cubic perovskite BaNbO3 [Pm-3m], Y substituting for Ba, 1 in 8 by SevenNet-0 (machine-learned potential) -> substitution energy 1.13 eV
WTiN [I41md, no. 109] by DFT-PBEsol -> N(E) within ~0.4 eV of EF 0.585 states/eV per atom
CuPd3SrB [P6/mmm, no. 191], neutral Pd vacancy defect (Vac_Pd), 36-atom supercell, referenced to the pure elements by SevenNet-0 (machine-learned potential) -> energy of formation 1.76 eV
(100)-oriented ZnNa2SiSe4 surface [I-4, no. 82], 13.3-Å-thick slab by DFT-PBEsol -> γ_surf 0.27 J m⁻²
Ge2N2S [Cmc21] by DFT-PBEsol -> electron effective mass 0.32 m0
ordered ZrW0.5Mo0.5S4 [Pmm2, no. 25], Se replacing S (Se_S) (next to 2 Mo and 1 Zr), substitution level 1/16 by GFN1-xTB (tight binding) -> N(E) within ~0.4 eV of EF 0.512 states/eV per atom
BiPtBaO6 [P312, no. 149], F replacing O (F_O), substitution level 1/18 by DFT-r2SCAN -> N(E) within ~0.4 eV of EF 0.573 states/eV per atom
(001)-oriented ordered Zr0.8Ti0.2C surface [I4/mmm, no. 139], 11.5-Å-thick slab by DFT-r2SCAN -> mean nearest-neighbour (NN) spacing 2.262 angstrom, film thickness (nucleus to nucleus) 9.209 angstrom, shortest interatomic distance 2.225 angstrom
ScYO2 [R-3m, no. 166], neutral Sc vacancy defect (Vac_Sc), 28-atom simulation cell by DFT-r2SCAN (remark: doubtful: the moment doesn't fit the electron count, so bands are partly filled on this k-mesh) -> computed energy gap between occupied and unoccupied states 0.000 eV
InZr3 [I4/mmm, no. 139] by BEEF-vdW -> N(E) within ~0.4 eV of EF 0.989 states/eV per atom
ordered Sn0.3Ge0.1Si0.6 [Cm, no. 8], Ga replacing Sn (Ga_Sn) (site 1 of 3), substitution level 1/9 by DFT (LDA) -> substitution energy -0.11 eV
(101)-oriented Al2BaGe2 surface [I4/mmm, no. 139], 16.1-Å-thick slab by DFT (LDA) -> N(E) within ~0.2 eV of EF 0.269 states/eV per atom